Simulation summary

VRhPt2 (space group Ama2) by DFT (r2SCAN) -> formation energy -0.48 eV/atom
Cs3Li2PbF9 (space group P-3m1, No. 164) by DFT (r2SCAN) -> formation energy -2.78 eV/atom